Computed values

pair of neutral As and Mo atoms in vacuum, lowest potential curve found, separated-atom asymptote set to zero | scalar-relativistic MP2 (remark: not checked against measurements) | two-body interaction energy at 1.8 Å separation 0.998 eV | two-body interaction energy at 2 Å separation -1.227 eV | two-body interaction energy at 2.2 Å separation -1.842 eV
HfO2:Ce in the polar orthorhombic phase at 12.5% cation substitution, the dopants filling adjacent (010) cation planes in turn, Hf28Ce4O64 periodic cell, no epitaxial constraint, relaxed lattice | r²SCAN+rVV10 | cell length a 5.268 Å | unit-cell edge b 5.077 Å | lattice parameter c 5.104 Å